compound & symmetry & system & functional & result \\
\hline
KNa$_{2}$P & Fm$\bar{3}$m & - & PBEsol & lowest optical phonon at the zone centre (negative if imaginary) 126.5 cm⁻¹; birefringence (extraordinary less ordinary index) 0.000 \\
K$_{2}$SrIn & P4/mmm & - & HSE06 & lowest optical phonon at the zone centre (negative if imaginary) 29.40 cm⁻¹ \\
CoPdAs & F-43m & on the lattice of RuPdAs & SOGGA & lowest optical phonon at the zone centre (negative if imaginary) 174.9 cm⁻¹ \\
LaTiNO$_{2}$ & I2$_{1}$2$_{1}$2$_{1}$ & - & r²SCAN+D3(BJ) & lowest optical phonon at the zone centre (negative if imaginary) 29.76 cm⁻¹; mean electronic relative permittivity 7.710; long-wavelength refractive index (mean over directions) 2.777 \\